{"formula": "hexagonal MnS", "sg": "P6_3/mmc, No. 194", "lab value": "MnS (α, Fm-3m): ordered moment = 5 μB (for Mn, low temperature, neutron diffraction)", "xc": "DFT-PBEsol", "remark": "not the ground state", "density of states within about 0.2 eV of the Fermi energy [states/eV per atom]": 0.618, "spin polarization around the Fermi energy [%]": -17.16, "largest atomic spin magnetic moment [Bohr magnetons]": 1.970}
{"formula": "rhombohedral Ti4C3N", "sg": "R-3m, No. 166", "xc": "LAK", "density of states within about 0.2 eV of the Fermi energy [states/eV per atom]": 0.189}